Calculated properties

Within r2SCAN, Hf at the Σ17 (530)[001] symmetric tilt grain boundary in bcc Mo (substituting for Mo 3.6 Å from the boundary plane, one solute atom per 0.87 nm²) (remark: this method missed its lab check) is found to have a segregation energy from a substitutional site in bulk Mo (negative if bound) of 0.25 eV.